Pr2O2Se (space group #164)
functional: r2SCAN
remark: 4f levels left out
first-order pressure coefficient of the electronic gap: 16.5 meV/GPa
calculated dE_g/d ln V: -1.73 eV
calculated direct-gap volume deformation potential aV: -3.32 eV
bulk modulus under hydrostatic loading: 105 GPa

MnH2P2O7 (space group C2/c)
functional: r2SCAN+U
elastic constant C11: 132 GPa
elastic constant C12: 42.5 GPa
elastic constant C13: 51.1 GPa
elastic constant C22: 120 GPa
elastic constant C23: 39.2 GPa
elastic constant C33: 77.3 GPa

CuAgSbS4 (space group #74)
functional: r2SCAN
number of 4d electrons per silver atom in filled states: 9.7
band center ε_4d − EF of occupied Ag states: -3.86 eV
number of 3d electrons per copper atom in filled states: 9.5
band center ε_3d − EF of occupied Cu states: -2.97 eV
number of 5s electrons per antimony atom in filled states: 1.5
band center ε_5s − EF of occupied Sb states: -10.78 eV

Sr3LaMn4O10 (space group Pm)
functional: r2SCAN+U
closest Mn–O contact distance: 1.88 Å
closest La–O contact distance: 2.48 Å
closest Sr–O contact distance: 2.56 Å

SnSbTe3 (space group #11)
functional: r2SCAN+rVV10
remark: metallic, and in good metals electrons carry most of the heat
Pugh ratio (K/G): 3.01
longitudinal sound velocity vL: 2.77 km/s
transverse elastic wave velocity vt: 1.33 km/s
average sound velocity: 1.49 km/s
Debye temperature (ΘD): 139 K
minimum lattice thermal conductivity: 0.30 W/mK

Y4Ra3O9 (space group #155)
functional: r2SCAN
electron density-of-states effective mass: 0.44 mₑ
effective DOS Nc (T = 300 K): 7.2e+18 per cm³
gap to the next-higher conduction band: 1.25 eV
hole effective mass mp*: 4.3 mₑ
valence band DOS mass: 4.3 mₑ
valence band effective density of states Nv at room temperature: 2.2e+20 per cm³

BiY3Na4S8 (space group #166)
functional: r2SCAN shifted to the HSE06 gap + spin-orbit coupling
refractive index for 589 nm light polarised normal to the c axis: 2.62
refractive index along the c axis at 589 nm: 2.41

ZrScNS (space group #160)
functional: r2SCAN
average Bader charge of Sc: 1.60 e
average Bader charge of Zr: 1.83 e
average Bader charge of N: -2.03 e
average Bader charge of S: -1.40 e

Sn2Pt2TaY (space group #31)
functional: r2SCAN
first-order pressure coefficient of the electronic gap: 1.0 meV/GPa
calculated dE_g/d ln V: -0.13 eV
calculated direct-gap volume deformation potential aV: -0.60 eV
bulk modulus under hydrostatic loading: 133 GPa

Pd4MnMo (space group #123)
functional: r2SCAN
N(EF): 0.43 per eV per atom

NpBa2K3Se6 (space group #12)
functional: HSE06
calculated band-gap energy: 1.03 eV

BaRuGa2Al (space group P4/mmm)
functional: r2SCAN
average atomic basin volume of barium from Bader analysis: 27.2 Å³
average atomic basin volume of ruthenium from Bader analysis: 28.5 Å³
average atomic basin volume of gallium from Bader analysis: 21.2 Å³
average atomic basin volume of aluminum from Bader analysis: 14.4 Å³

AuY2Ca (space group #63)
functional: r2SCAN
Fermi-level density of states g(EF) in the presence of SOC: 0.79 per eV per atom

CuZnRhF6 (space group P42nm)
functional: r2SCAN + spin-orbit coupling
valence-band spin splitting: 12 meV
conduction-band spin splitting Δc: 0.00 meV
spin-splitting coefficient αCB: 0.09 eV Å

GaAu4Cu (space group #65)
functional: r2SCAN
remark: elastically unstable
ρ: 15.8 g cm⁻³

V4GeSiN2 (space group #187)
functional: r2SCAN
imaginary dielectric function ε2 (interband only) at 3 eV: 11
imaginary dielectric function ε2 (interband only) at 5 eV: 12

CoW3B3 (space group #63)
functional: r2SCAN
calculated band-gap energy: 0.00 eV

Sn2Ga3CoY3 (space group #189)
functional: r2SCAN
calculated SOC-corrected band gap: 0.00 eV

Au2Pd6Mn (space group #2)
functional: r2SCAN
atomic volume: 15.5 Å3/atom

UNa3Ge2Se6 (space group #12)
functional: r2SCAN+rVV10
number of 4p electrons per selenium atom in filled states: 4.6
normalized first moment of the occupied Se 4p projected density of states about the VBM: -2.24 eV

(NH4)2NaInF6 (space group Fm-3m)
functional: r2SCAN
average Bader charge of Na: 0.89 e
average Bader charge of In: 2.18 e
average Bader charge of N: -1.13 e
average Bader charge of H: 0.50 e
average Bader charge of F: -0.81 e

Zn2Au8Ge (space group #8)
functional: r2SCAN
E_f: -0.07 eV per atom

Al3Ni2Nd (space group #191)
functional: r2SCAN
average Bader charge of Nd: 1.43 e
average Bader charge of Ni: -2.00 e
average Bader charge of Al: 0.85 e

Ru2Ge (space group #62)
functional: r2SCAN
calculated band-gap energy: 0.00 eV